Relaxed structures from a DFT study of B on Al's site at the Al core of the 30° Shockley partial in AlAs (F-43m)

They can include metastable forms and reference structures, such as a clean host or a free molecule. Learned potentials proposed many of the starting structures, and made any amorphous part.

The defect in the dipole's cell (Al287As288B, charge -2), relaxed in r2SCAN:
576
Lattice="21.4726 -19.6914 0.9582 20.3661 19.6914 -0.876 0 0 16.0645" pbc="T T T"
As 12.514 9.419 -0.385
Al 14.849 10.233 -0.26
Al 28.783 10.269 -0.312
As 17.214 6.138 -0.213
As 24.192 6.141 -0.181
Al 19.538 6.953 -0.179
Al 26.503 6.965 -0.235
As 19.519 9.413 -0.189
As 26.476 9.422 -0.234
Al 21.842 10.234 -0.182
As 14.877 12.699 -0.233
Al 17.212 13.513 -0.154
Al 24.173 13.521 -0.171
As 21.852 12.693 -0.143
As 17.273 15.971 -0.063
As 24.216 15.979 -0.091
Al 15.087 0.401 0.028
Al 19.607 16.804 -0.035
As 12.785 -0.421 0.096
Al 26.926 -2.853 0.219
Al 12.938 -2.869 0.264
As 31.669 -3.585 0.361
Al 10.697 -6.109 0.472
Al 31.668 -6.073 0.468
As 10.636 -3.65 0.479
As 8.404 -6.978 0.601
Al 6.175 -2.88 0.726
Al 33.981 -2.743 0.856
As 6.354 -0.42 0.863
Al 4.058 0.414 0.952
As 41.241 -0.424 1.079
Al 38.95 0.413 1.134
As 4.251 2.877 1.208
Al 6.611 3.676 1.274
As 33.965 -0.266 1.367
As 6.659 6.148 1.367
Al 34.498 3.679 1.512
As 34.56 6.143 1.523
Al 9.006 6.931 1.542
Al 29.96 7.01 1.647
Al 11.349 10.267 1.6
As 11.402 2.793 1.66
As 32.224 2.755 1.716
As 13.697 6.122 1.702
As 29.943 9.455 1.672
Al 13.728 3.648 1.777
Al 27.718 3.696 1.821
As 20.71 6.136 1.836
As 27.663 6.155 1.766
Al 16.027 6.946 1.782
Al 23.026 6.956 1.828
As 16.02 9.413 1.76
As 22.999 9.413 1.822
Al 18.349 10.23 1.816
Al 25.316 10.236 1.784
As 25.313 12.69 1.826
As 18.458 2.862 1.879
As 25.419 2.864 1.884
Al 20.773 3.678 1.892
As 18.369 12.692 1.855
Al 20.696 13.515 1.874
Al 23.078 16.814 1.94
As 16.301 -0.418 2.037
As 23.272 -0.419 2.024
As 30.36 -0.259 1.966
Al 18.599 0.405 2.015
Al 25.576 0.408 1.989
As 20.749 15.976 1.962
Al 11.591 0.349 2.126
As 18.755 -16.816 2.215
Al 21.074 -15.986 2.176
Al 21.141 -6.151 2.243
As 21.088 -3.693 2.169
Al 16.417 -2.873 2.183
Al 23.404 -2.874 2.173
As 21.147 -13.523 2.25
Al 16.507 -12.718 2.313
Al 23.473 -12.701 2.258
As 16.525 -10.257 2.33
As 23.503 -10.236 2.281
Al 18.839 -9.431 2.284
Al 25.834 -9.417 2.322
As 18.826 -6.972 2.26
As 25.839 -6.946 2.291
Al 14.174 -6.151 2.33
As 14.12 -3.701 2.264
As 28.152 -3.626 2.264
Al 30.483 -2.732 2.314
B 32.212 0.706 2.333
Al 11.89 -9.42 2.44
As 11.866 -6.969 2.45
Al 28.17 -6.105 2.358
As 30.499 -10.275 2.459
As 32.843 -6.941 2.502
Al 7.259 -6.173 2.636
Al 9.563 -2.848 2.598
Al 35.182 -6.14 2.714
As 7.272 -3.731 2.717
As 35.234 -3.673 2.796
Al 37.593 -2.884 2.908
As 2.864 -0.411 2.95
Al 7.488 0.401 2.931
Al 0.564 0.415 3.019
As 37.789 -0.43 3.112
As 9.647 -0.525 3.237
Al 35.495 0.383 3.22
As 7.766 2.855 3.297
As 35.684 2.854 3.464
Al 33.43 7.004 3.533
Al 10.152 3.574 3.598
As 10.173 6.072 3.583
As 31.107 6.244 3.645
As 12.512 9.415 3.632
Al 31.13 3.813 3.654
Al 12.501 6.931 3.684
Al 28.785 10.243 3.703
As 14.952 2.844 3.816
As 28.866 2.883 3.824
As 17.212 6.136 3.804
As 24.192 6.139 3.834
Al 19.536 6.951 3.838
Al 26.502 6.966 3.78
As 19.516 9.411 3.827
As 26.473 9.418 3.782
Al 14.843 10.238 3.755
Al 21.838 10.231 3.835
As 14.866 12.71 3.78
Al 24.166 13.516 3.848
Al 29.012 0.412 3.938
As 21.948 2.859 3.909
Al 17.269 3.675 3.87
Al 24.253 3.681 3.885
As 21.846 12.69 3.875
Al 17.203 13.515 3.865
As 24.201 15.974 3.933
As 19.796 -0.417 4.027
As 26.718 -0.413 4.02
Al 22.096 0.403 4.016
As 17.257 15.976 3.962
Al 19.593 16.807 3.982
As 12.896 -0.444 4.13
Al 15.168 0.388 4.061
As 22.221 -16.812 4.175
Al 17.61 -15.991 4.238
Al 24.559 -15.991 4.181
As 17.606 -3.696 4.189
As 24.592 -3.69 4.201
Al 19.911 -2.872 4.162
Al 26.914 -2.858 4.235
As 17.671 -13.529 4.304
As 24.63 -13.525 4.265
Al 19.987 -12.705 4.264
Al 26.969 -12.714 4.328
As 20.007 -10.244 4.288
As 27 -10.241 4.343
Al 15.373 -9.427 4.344
Al 22.329 -9.424 4.284
As 15.353 -6.976 4.323
As 22.318 -6.964 4.259
Al 17.66 -6.151 4.265
Al 24.643 -6.149 4.283
Al 12.979 -2.895 4.295
As 13.063 -10.245 4.422
Al 29.335 -9.422 4.443
As 29.351 -6.94 4.389
As 31.724 -3.59 4.37
Al 10.734 -6.211 4.51
Al 31.681 -6.078 4.477
As 10.71 -3.781 4.546
As 8.412 -7.004 4.62
Al 32.312 0.675 4.572
Al 6.154 -2.877 4.75
Al 34.091 -2.847 4.821
As 6.27 -0.413 4.917
Al 3.995 0.42 4.998
As 41.209 -0.418 5.09
As 34.371 -0.436 5.23
Al 38.905 0.411 5.162
As 4.235 2.88 5.235
Al 6.595 3.68 5.298
As 6.652 6.148 5.392
Al 34.553 3.755 5.464
As 34.591 6.2 5.522
As 32.281 2.937 5.592
Al 9.002 6.927 5.557
Al 11.345 10.264 5.616
As 11.384 2.757 5.671
As 13.689 6.103 5.716
Al 29.957 7 5.682
As 29.946 9.441 5.697
Al 13.723 3.625 5.789
Al 27.703 3.7 5.816
As 27.657 6.155 5.782
Al 16.02 6.938 5.796
Al 23.028 6.952 5.844
As 16.014 9.406 5.773
As 22.995 9.408 5.839
Al 18.344 10.224 5.832
Al 25.311 10.223 5.803
As 25.301 12.674 5.843
As 30.35 -0.331 5.887
As 18.469 2.863 5.893
As 25.409 2.863 5.899
Al 20.781 3.679 5.91
As 20.712 6.137 5.853
As 18.362 12.686 5.869
Al 20.687 13.51 5.89
As 23.254 -0.421 6.044
Al 18.654 0.408 6.034
Al 25.551 0.407 6.015
As 20.733 15.97 5.977
Al 23.056 16.809 5.957
As 16.378 -0.428 6.055
Al 11.597 0.31 6.101
As 18.743 -16.818 6.235
Al 21.065 -15.989 6.195
As 21.087 -3.691 6.184
Al 16.455 -2.884 6.2
Al 23.402 -2.875 6.188
As 21.14 -13.525 6.266
Al 16.532 -12.689 6.323
Al 23.467 -12.705 6.274
As 16.536 -10.236 6.345
As 23.496 -10.24 6.297
Al 18.848 -9.42 6.299
Al 25.827 -9.425 6.343
As 18.829 -6.964 6.276
As 25.829 -6.958 6.307
Al 14.2 -6.181 6.347
Al 21.144 -6.148 6.259
As 14.168 -3.731 6.278
As 28.139 -3.656 6.272
Al 30.465 -2.766 6.288
Al 28.16 -6.124 6.374
As 30.495 -10.278 6.475
Al 11.91 -9.485 6.459
As 11.914 -7.057 6.466
As 32.838 -6.945 6.522
Al 7.249 -6.207 6.648
Al 9.563 -3.027 6.609
Al 35.178 -6.154 6.748
As 7.24 -3.766 6.734
As 35.223 -3.691 6.855
Al 37.57 -2.874 6.937
As 2.809 -0.417 6.976
Al 0.528 0.419 7.032
Al 7.341 0.403 6.998
As 9.533 -0.627 7.225
As 37.718 -0.41 7.16
Al 35.414 0.451 7.283
As 7.769 2.837 7.316
As 35.642 2.905 7.472
Al 10.166 3.569 7.617
Al 31.132 3.716 7.623
As 10.17 6.065 7.596
Al 33.435 6.979 7.557
As 12.509 9.411 7.647
As 31.123 6.173 7.654
Al 12.501 6.928 7.698
Al 28.782 10.235 7.721
As 14.965 2.848 7.827
As 28.855 2.879 7.814
As 17.215 6.14 7.819
Al 26.503 6.955 7.802
As 19.514 9.412 7.845
As 26.472 9.408 7.801
Al 14.844 10.227 7.773
As 14.869 12.693 7.801
Al 29.066 0.434 7.853
As 21.953 2.858 7.93
Al 17.28 3.679 7.881
Al 24.259 3.68 7.907
As 24.192 6.136 7.853
Al 19.539 6.952 7.855
Al 21.837 10.229 7.853
As 21.838 12.688 7.893
Al 17.201 13.51 7.879
Al 24.158 13.509 7.865
As 24.179 15.966 7.948
As 26.755 -0.407 8.011
Al 15.216 0.395 8.037
Al 22.101 0.402 8.047
As 17.255 15.97 7.973
Al 19.586 16.804 7.999
As 12.963 -0.465 8.06
As 19.805 -0.417 8.064
As 22.21 -16.81 8.195
Al 24.548 -15.986 8.206
As 17.618 -3.699 8.218
As 24.591 -3.688 8.216
Al 19.92 -2.873 8.185
Al 26.915 -2.858 8.241
Al 17.593 -15.986 8.256
As 17.667 -13.523 8.322
As 24.624 -13.523 8.284
Al 19.984 -12.703 8.282
As 20.005 -10.241 8.306
Al 22.326 -9.424 8.301
As 22.315 -6.963 8.276
Al 17.666 -6.154 8.288
Al 24.64 -6.149 8.299
Al 13.016 -2.921 8.288
Al 26.965 -12.724 8.355
As 26.996 -10.252 8.364
Al 15.375 -9.436 8.367
As 15.361 -6.984 8.353
As 29.344 -6.951 8.407
As 31.69 -3.591 8.383
As 13.069 -10.27 8.459
Al 29.331 -9.431 8.461
Al 10.759 -6.309 8.496
Al 31.671 -6.077 8.495
As 10.782 -3.904 8.502
As 8.412 -7.017 8.633
Al 6.126 -2.888 8.768
Al 34.042 -2.819 8.858
As 6.171 -0.424 8.974
Al 3.918 0.427 9.025
As 41.205 -0.422 9.105
Al 38.919 0.414 9.163
As 34.212 -0.377 9.264
As 4.228 2.879 9.255
Al 6.607 3.647 9.334
As 6.654 6.123 9.415
Al 34.538 3.749 9.519
As 34.586 6.196 9.56
Al 9.001 6.918 9.576
Al 11.343 10.262 9.631
As 11.44 2.799 9.684
As 32.231 3.015 9.653
As 13.705 6.132 9.73
Al 29.967 6.989 9.681
As 29.95 9.433 9.707
As 9.601 -0.636 9.809
Al 13.758 3.664 9.802
Al 27.731 3.679 9.85
As 27.669 6.138 9.798
Al 16.033 6.953 9.814
As 16.017 9.418 9.796
Al 25.317 10.228 9.818
As 30.082 -0.428 9.92
As 18.468 2.863 9.911
As 25.427 2.858 9.917
Al 20.781 3.678 9.927
As 20.714 6.136 9.869
Al 23.031 6.952 9.863
As 23 9.409 9.855
Al 18.346 10.232 9.851
As 18.357 12.693 9.891
As 25.311 12.68 9.854
Al 20.683 13.513 9.91
Al 11.804 0.368 10.034
Al 25.581 0.403 10.022
As 20.721 15.972 9.999
Al 23.043 16.807 9.977
As 16.352 -0.421 10.08
As 23.274 -0.42 10.065
Al 18.639 0.408 10.059
As 18.734 -16.816 10.247
Al 21.053 -15.986 10.212
As 21.089 -3.69 10.209
Al 16.454 -2.877 10.22
Al 23.405 -2.875 10.207
As 21.135 -13.525 10.284
Al 16.527 -12.691 10.347
Al 23.461 -12.706 10.293
As 23.489 -10.243 10.314
Al 18.847 -9.42 10.32
As 18.829 -6.964 10.301
As 25.814 -6.971 10.324
Al 21.144 -6.147 10.279
As 14.166 -3.721 10.304
As 28.1 -3.689 10.291
Al 30.422 -2.828 10.322
Al 32.211 0.664 10.321
As 16.534 -10.236 10.372
Al 25.82 -9.434 10.359
Al 14.197 -6.174 10.366
Al 28.142 -6.148 10.39
As 30.494 -10.286 10.491
Al 11.912 -9.482 10.488
As 11.911 -7.051 10.503
As 32.835 -6.946 10.536
Al 9.598 -3.025 10.457
Al 7.261 -6.196 10.662
As 7.269 -3.749 10.732
Al 35.178 -6.157 10.76
As 35.228 -3.696 10.854
Al 7.549 0.332 10.934
Al 37.581 -2.886 10.953
As 2.756 -0.419 11.004
Al 0.48 0.42 11.069
As 37.795 -0.432 11.168
Al 35.5 0.371 11.271
As 7.829 2.788 11.327
As 35.651 2.852 11.489
Al 10.199 3.573 11.64
As 10.182 6.069 11.611
Al 33.434 7.007 11.588
Al 31.145 3.821 11.704
As 31.108 6.252 11.699
Al 12.508 6.938 11.715
As 12.511 9.42 11.665
Al 28.794 10.23 11.74
As 14.961 2.858 11.847
As 28.89 2.859 11.849
As 17.218 6.14 11.835
Al 26.513 6.959 11.814
As 26.479 9.412 11.815
Al 14.843 10.244 11.794
As 14.86 12.714 11.831
As 21.955 2.858 11.946
Al 17.279 3.679 11.9
Al 24.264 3.675 11.922
As 24.2 6.134 11.869
Al 19.541 6.953 11.87
As 19.519 9.412 11.858
Al 21.84 10.231 11.866
As 21.846 12.689 11.903
Al 17.197 13.519 11.905
Al 24.166 13.515 11.875
As 24.201 15.971 11.949
Al 29 0.383 11.975
As 17.244 15.98 12.01
Al 19.581 16.808 12.027
As 12.88 -0.438 12.111
As 19.799 -0.413 12.088
As 26.701 -0.422 12.068
Al 15.156 0.401 12.057
Al 22.107 0.402 12.068
As 22.198 -16.81 12.213
Al 24.541 -15.987 12.223
As 17.608 -3.688 12.244
As 24.581 -3.697 12.238
Al 19.914 -2.869 12.207
Al 17.586 -15.998 12.275
As 17.666 -13.533 12.34
As 24.62 -13.523 12.301
Al 19.981 -12.708 12.302
As 20.003 -10.246 12.325
Al 22.323 -9.428 12.32
As 22.312 -6.968 12.296
Al 24.635 -6.154 12.318
Al 17.661 -6.145 12.309
Al 12.982 -2.895 12.294
Al 26.902 -2.87 12.268
Al 26.965 -12.728 12.37
As 26.996 -10.254 12.378
Al 15.374 -9.419 12.39
As 15.353 -6.967 12.379
As 29.344 -6.953 12.421
As 31.699 -3.59 12.402
As 13.066 -10.24 12.497
Al 29.331 -9.434 12.477
Al 10.737 -6.213 12.499
Al 31.671 -6.08 12.511
As 10.719 -3.78 12.487
As 8.418 -7.013 12.648
Al 6.15 -2.87 12.772
Al 34.071 -2.85 12.871
As 6.231 -0.409 12.899
Al 32.274 0.66 12.908
Al 3.966 0.422 12.987
As 41.176 -0.418 13.164
Al 38.868 0.407 13.24
As 34.399 -0.446 13.316
As 4.246 2.876 13.255
Al 6.629 3.634 13.329
As 6.663 6.116 13.417
Al 34.557 3.748 13.522
As 34.593 6.195 13.572
Al 9.006 6.922 13.588
Al 11.344 10.268 13.65
As 11.434 2.807 13.71
As 32.272 2.985 13.688
As 13.705 6.134 13.747
Al 29.972 6.988 13.746
As 29.949 9.44 13.747
As 9.457 -0.555 13.776
Al 13.747 3.665 13.823
Al 27.725 3.692 13.845
As 27.668 6.15 13.818
Al 16.034 6.953 13.829
As 16.023 9.417 13.807
Al 25.317 10.232 13.832
As 18.461 2.863 13.929
As 25.425 2.86 13.937
Al 20.777 3.676 13.942
As 20.712 6.136 13.884
Al 23.03 6.953 13.874
As 23 9.41 13.869
Al 18.353 10.231 13.864
As 18.372 12.691 13.901
As 25.311 12.684 13.868
Al 20.697 13.515 13.922
As 30.273 -0.361 13.98
As 20.751 15.973 14.006
Al 23.079 16.811 13.984
As 16.296 -0.412 14.104
As 23.272 -0.418 14.098
Al 11.636 0.354 14.083
Al 18.601 0.406 14.074
Al 25.579 0.405 14.078
Al 21.049 -15.992 14.233
As 21.088 -3.689 14.227
Al 16.422 -2.868 14.239
Al 23.404 -2.874 14.229
As 18.723 -16.821 14.274
As 21.133 -13.528 14.303
Al 23.461 -12.707 14.311
As 23.493 -10.243 14.331
Al 18.848 -9.419 14.337
As 18.828 -6.963 14.317
As 25.823 -6.963 14.339
Al 21.143 -6.147 14.297
As 14.124 -3.693 14.325
As 28.122 -3.669 14.305
Al 30.444 -2.79 14.335
Al 16.531 -12.688 14.362
As 16.536 -10.234 14.387
Al 25.824 -9.428 14.373
Al 14.175 -6.147 14.387
Al 28.152 -6.134 14.404
As 30.496 -10.282 14.508
Al 11.892 -9.424 14.513
As 11.869 -6.972 14.528
Al 9.547 -2.857 14.473
As 32.833 -6.938 14.558
Al 7.257 -6.18 14.669
As 7.267 -3.742 14.74
Al 35.168 -6.133 14.797
As 35.194 -3.662 14.924
Al 7.544 0.371 14.907
Al 37.554 -2.868 14.987
As 2.852 -0.416 15.009
Al 0.562 0.416 15.072
As 37.667 -0.406 15.251
Al 35.333 0.441 15.42
As 7.807 2.821 15.352
As 35.636 2.89 15.529
Al 10.18 3.587 15.649
As 10.179 6.08 15.629
Al 33.426 6.986 15.599
As 31.134 6.136 15.731
Al 12.507 6.937 15.732
Al 31.157 3.66 15.759
As 14.948 2.858 15.866
As 28.855 2.888 15.864
Al 17.269 3.676 15.918
Al 24.259 3.683 15.936
Al 29.123 0.453 15.988
As 21.951 2.859 15.961
As 19.78 -0.417 16.091
As 26.805 -0.403 16.086
Al 22.083 0.402 16.079
As 22.222 -16.811 16.22
Al 24.561 -15.991 16.227
Al 19.902 -2.873 16.218
Al 17.588 -15.995 16.302
As 24.63 -13.525 16.313
Al 19.981 -12.707 16.32
As 20.007 -10.245 16.34
Al 22.329 -9.424 16.336
As 22.321 -6.963 16.31
Al 17.652 -6.149 16.321
Al 24.646 -6.144 16.334
As 17.595 -3.693 16.25
As 24.601 -3.684 16.253
As 17.663 -13.532 16.358
Al 26.972 -12.722 16.372
As 26.999 -10.249 16.389
Al 15.365 -9.427 16.401
As 15.343 -6.972 16.385
As 29.344 -6.945 16.439
As 13.056 -10.251 16.496
Al 29.333 -9.427 16.492
